Computed values

- Ga2AlPAs2 [Cm]: HSEsol calculated band gap 2.01 eV
- Sn2PbSiO8 [Cmm2]: r2SCAN density 7.327 g/cm³, mean distance to the nearest neighbour 1.912 Å, lattice constant a 6.582 Å, lattice constant b 6.622 Å, lattice constant c 6.247 Å, mean distance from the Pb site to its 6 nearest neighbours 2.141 Å
- MgHgSi2As4 [I-4], lattice parameters set to MgHgSi2P4 values: r2SCAN mean distance to the nearest neighbour 2.337 Å, mean distance from the As site to its 4 nearest neighbours 2.397 Å
- Sc3CoAl3SiGe [P-6]: WC density of states within about 0.4 eV of the Fermi level 0.361 states/eV per atom
- magnesium orthogermanate (Mg2GeO4) [Fd-3m]: PBEsol highest zone-centre vibration of the computed cell 745.3 cm⁻¹
- BiSb3Se2Te4 [Pm]: r2SCAN+D3(BJ) mean distance from Sb to its 6 nearest neighbours 3.002 Å, mean distance from Bi to its 6 nearest neighbours 3.044 Å
- InBiCl6 [P312]: vdW-DF-cx calculated band gap 3.12 eV
- cadmium germanium phosphide chalcopyrite: PET-OMat-S (machine-learned potential) (remark: without LO-TO splitting) top optical phonon 364 cm⁻¹